DFT results

At the transition-state theory on r2SCAN+rVV10 level, the reaction MoO2Cl2 → MoO2Cl* + Cl* at a full inhibitor layer of (dimethylamino)trimethylsilane (bound by SiMe3(NMe2) + F* → C2H6N* + SiC3H9F; 2.5 per nm²) on amorphous HfO2 with 6.7 F per nm² (1.19 nm² cell, gas at 10 Pa) (remark: not checked against measurements; from a constrained structure, not a true saddle; one patch of a glass that a learned potential made; the product can fall back, so it assumes a further step that takes 1 s; the slab has a lower form; with estimated vibrations) shows a log10(net TOF / s⁻¹) at 250 °C, without competing reactions of -1.7, a log10(net TOF / s⁻¹) at 400 °C, without competing reactions of -4.3 and a log10(net TOF / s⁻¹) at 550 °C, without competing reactions of -5.9.

At the transition-state theory on rev-vdW-DF2//r2SCAN+rVV10 level, the reaction OH* + Si(OH)(OtBu)3 → C12H27O4Si* + H2O (Si(OH)(OtBu)3 = tris(tert-butoxy)(hydroxy)silane) at a full inhibitor layer of (dimethylamino)trimethylsilane (bound by SiMe3(NMe2) + H* → SiC3H9* + C2H7N; 2.8 per nm²) on amorphous SiO2 with 4.1 OH per nm² (1.45 nm² cell, gas at 10 Pa) (remark: not checked against measurements; one patch of a glass that a learned potential made; the slab has a lower form; with estimated vibrations) shows a log10(net TOF / s⁻¹) at 150 °C, without competing reactions of -31.0, a log10(net TOF / s⁻¹) at 250 °C, without competing reactions of -25.7 and a log10(net TOF / s⁻¹) at 350 °C, without competing reactions of -22.2.